Computed values

Calculations on Cs2CoPdF6 (P4/mmm) (element: Pd) with r2SCAN+U (U by linear response) yield an E$_g$ (r2SCAN+U, own U, V = 0) of 4.20 eV. Calculations on FeB$_2$O$_4$ (P$\bar{1}$) (element: Fe) with r2SCAN+U (U by linear response) yield an E$_g$ (r2SCAN+U, own U, V = 0) of 5.94 eV.